Ar + Tc system (two neutral atoms in free space), lowest electronic state located, positive if the negative end points away from Tc
functional: scalar-relativistic r²SCAN
dipole moment μ at an interatomic distance of 1.2 Å: 0.82 D
dipole moment μ at an interatomic distance of 1.3 Å: 0.84 D
dipole moment μ at an interatomic distance of 1.4 Å: 0.68 D
dipole moment μ at an interatomic distance of 1.5 Å: 0.46 D
dipole moment μ at an interatomic distance of 1.6 Å: 0.25 D
dipole moment μ at an interatomic distance of 1.8 Å: -0.11 D

gaseous Pt(CO)3, name: tricarbonylplatinum
functional: ωB97M-V without VV10//ωB97X-D3(BJ)
μ: 0.00 D

gaseous TeCl(OEt)
functional: PBE0-D3(BJ)
electric dipole moment: 2.00 D
highest occupied molecular orbital (HOMO) energy: -6.31 eV
calculated E_LUMO − E_HOMO: 4.10 eV
zero-point vibrational correction: 186.9 kJ/mol
standard molar entropy at 298 K: 370 J/(mol K)
strongest IR band position (harmonic): 1076 cm-1

gaseous GaMeBr2, name: dibromo(methyl)gallium
functional: ωB97M-V without VV10//ωB97X-D3(BJ)
μ: 2.56 D

gaseous BCl3(thf), thf: tetrahydrofuran
functional: PBE0-D3(BJ)
electric dipole moment: 7.15 D
highest occupied molecular orbital (HOMO) energy: -7.88 eV
calculated E_LUMO − E_HOMO: 7.33 eV
zero-point vibrational correction: 336.8 kJ/mol
standard molar entropy at 298 K: 414 J/(mol K)
strongest IR band position (harmonic): 780 cm-1

gaseous IrO2F2, name: difluorodioxoiridium
functional: ωB97M-V without VV10//ωB97X-D3(BJ)
μ: 1.15 D

N + Bi system (two neutral atoms in free space), lowest electronic state located, positive if the negative end points away from Bi
functional: scalar-relativistic r²SCAN
dipole moment μ at an interatomic distance of 0.5 Å: 2.41 D
dipole moment μ at an interatomic distance of 0.6 Å: 3.23 D
dipole moment μ at an interatomic distance of 0.7 Å: -0.60 D
dipole moment μ at an interatomic distance of 0.8 Å: -0.94 D
dipole moment μ at an interatomic distance of 0.9 Å: -0.85 D
dipole moment μ at an interatomic distance of 1 Å: -1.89 D

gaseous WOCl3, name: trichlorooxotungsten
functional: ωB97M-V without VV10//ωB97X-D3(BJ)
μ: 1.32 D

gaseous GeF(NH2), name: amidofluorogermanium
functional: ωB97M-V without VV10//ωB97X-D3(BJ)
μ: 2.60 D

an isolated pair of neutral He and Au atoms, lowest electronic state found, positive if the Au end is positive
functional: scalar-relativistic r²SCAN
dipole moment μ at an interatomic distance of 0.8 Å: -1.22 D
dipole moment μ at an interatomic distance of 0.9 Å: -1.64 D
dipole moment μ at an interatomic distance of 1 Å: -1.96 D
dipole moment μ at an interatomic distance of 1.1 Å: -2.12 D
dipole moment μ at an interatomic distance of 1.2 Å: -2.15 D
dipole moment μ at an interatomic distance of 1.3 Å: -2.11 D

Fe + Mo system (two neutral atoms in free space), lowest electronic state located, positive if the negative end points away from Mo
functional: scalar-relativistic r²SCAN
dipole moment μ at an interatomic distance of 0.6 Å: 3.57 D
dipole moment μ at an interatomic distance of 0.7 Å: 1.03 D
dipole moment μ at an interatomic distance of 0.8 Å: 1.32 D
dipole moment μ at an interatomic distance of 0.9 Å: 1.37 D
dipole moment μ at an interatomic distance of 1 Å: 1.06 D
dipole moment μ at an interatomic distance of 1.1 Å: 1.20 D

gaseous Sn(NEtMe)3, name: tris(ethylmethylamido)tin
functional: ωB97M-V without VV10//ωB97X-D3(BJ)
μ: 0.76 D

gaseous NH2SiH2NHSiH2F
functional: ωB97X-D3(BJ)
dipole moment μ: 1.09 D

an isolated pair of neutral Br and Ag atoms, lowest electronic state found, positive if the Ag end is positive
functional: scalar-relativistic r²SCAN
dipole moment μ at an interatomic distance of 0.7 Å: 0.90 D
dipole moment μ at an interatomic distance of 0.8 Å: -0.87 D
dipole moment μ at an interatomic distance of 0.9 Å: -1.01 D
dipole moment μ at an interatomic distance of 1 Å: -0.16 D
dipole moment μ at an interatomic distance of 1.1 Å: 0.66 D
dipole moment μ at an interatomic distance of 1.2 Å: 1.32 D

gaseous MoCl3(NCMe)2, name: bis(acetonitrile)trichloromolybdenum
functional: ωB97M-V without VV10//ωB97X-D3(BJ)
μ: 1.02 D

gaseous MoFCl4, name: tetrachlorofluoromolybdenum
functional: ωB97M-V without VV10//ωB97X-D3(BJ)
μ: 0.50 D